{"formula": "bare (0001)-oriented cobalt surface", "case": "surface Co atom (bonded to 9 Co, and to N of the adsorbate; 0.4 Å above the adsorbate-free surface's top heavy atom) beside intact adsorbed SiMe3(NMe2), θ = 1.19 nm⁻²", "xc": "r2SCAN ΔSCF on r2SCAN+rVV10 geometries", "remark": "its lab check passed, but had no case like this; its calibration, in a metal, may not carry over; about the mean of a spin-split line", "Co 2p3/2 core-level binding energy (CLBE, Fermi-level reference, aligned to one measured peak) [eV]": 778.26}
{"formula": "adsorbate-free (111) surface of CoSi2 with Si/Co/Si as its top three atomic layers", "case": "surface Co atom (bonded to 7 Si, and to Zn of the adsorbate; 0.6 Å below the adsorbate-free surface's top heavy atom; one of 2 alike) beside reacted ZnEt2 (split into C2H5Zn (on Co and Si) and C2H5 (on Si)), θ = 0.91 nm⁻²", "xc": "PBEsol ΔSCF on r2SCAN+rVV10 geometries", "remark": "its lab check passed, but had no case like this; its calibration, in a metal, may not carry over; other products may be lower", "Co 2p3/2 core-level binding energy (CLBE, Fermi-level reference, aligned to one measured peak) [eV]": 778.32}